Simulation summary

B3LYP-D4/C-PCM with 12 explicit outer waters run on [MoO(NH2OH)(OH)3(H2O)] in water, octahedral, doublet, ligand bound by 1 O on N, protonated at amine N; ligand, in any protonation state: hydroxylamine finished: mean bond length from Mo to the ligand's O on N = 2.043 Å, mean bond length ⟨Mo–O_oxo⟩ = 1.697 Å, mean Mo–OH bond distance = 1.981 Å, average Mo–O distance to the coordinated water molecules = 2.599 Å, number of solute–H···OH₂ hydrogen bonds to the outer waters = 5, nHB accepted from outer-shell waters = 6